monoclinic hafnium oxide (P2₁/c), hafnium-site technetium, charge +2, spin 1/2, about C1 symmetry, nucleus: O with 1 Tc at 1.99 Å and 3 Hf at 2.21 to 2.33 Å, 1.99 Å from the atom with the most spin / r2SCAN on HSE06 geometries / ¹⁷O quadrupole coupling constant: -4.77 MHz / N↑ − N↓ in the atom's Voronoi cell: 0.023 electrons
baddeleyite (ZrO₂), molybdenum incorporated on the zirconium sublattice (MoZr), charge +1, spin 1/2, about C1 symmetry, nucleus: O with 1 Mo at 1.93 Å and 2 Zr at 2.15 to 2.24 Å, 1.93 Å from the atom with the most spin / r2SCAN on HSE06 geometries / ¹⁷O quadrupole coupling constant: -2.87 MHz / N↑ − N↓ in the atom's Voronoi cell: 0.027 electrons
alpha-Al2O3 (R-3c), Cr on Al's site, charge +2, spin 1/2, about C1 symmetry, nucleus: O with 3 Al at 1.88 to 2.02 Å and 1 Cr at 1.94 Å, 1.94 Å from the atom with the most spin / r2SCAN on HSE06 geometries / ¹⁷O quadrupole coupling constant: -3.19 MHz / N↑ − N↓ in the atom's Voronoi cell: -0.003 electrons